Calculated properties

orthorhombic ScPtNiCu (No. 47)
functional: SevenNet-0 (machine-learned potential)
shear modulus (Hill average): 34.07 GPa
Young's modulus (Hill average): 94.55 GPa
Poisson's ratio (Hill average): 0.388
longitudinal speed of sound in a polycrystal: 4.208 km/s
transverse speed of sound in a polycrystal: 1.802 km/s
elastic Debye temperature: 249.6 K

tetragonal BaScSiF (No. 129), +0.75% biaxial strain in the (100) plane
functional: HISS
remark: doubtful: the k-points may have missed a band edge, or a crossing of bands
computed band gap: 1.54 eV

rhombohedral Mg$_2$CdZn$_2$Te$_5$ (No. 160)
functional: GGA-PBEsol
remark: without LO-TO splitting
highest zone-center phonon frequency: 283 cm⁻¹

monoclinic TiTa$_4$Mo (No. 12), +1.5% uniaxial strain along [100]
functional: PET-OMat-S (machine-learned potential)
energy relative to the unstrained cell: 1.709 meV/atom
uniaxial stress, positive in tension: 2.067 GPa

tetragonal La$_2$PdCu (No. 123)
functional: r²SCAN
remark: without LO-TO splitting
highest zone-center phonon frequency: 115 cm⁻¹

hexagonal GeCu (No. 194)
functional: GGA-PBEsol
resistivity from phonons at 300 K (in the basal plane): 8.275 μΩ cm
resistivity from phonons at 300 K (along c): 10.48 μΩ cm
electron-phonon coupling constant λ: 0.541
electrons' mean free path at 300 K: 8.975 nm

Y2Mn3NiGe4 (C222)
functional: r²SCAN
remark: doubtful: the cell isn't fully relaxed
net magnetic moment: 1.05 μB per atom

orthorhombic Mg$_2$HgZnTeSe$_3$ (No. 25)
functional: r²SCAN
computed band gap: 1.33 eV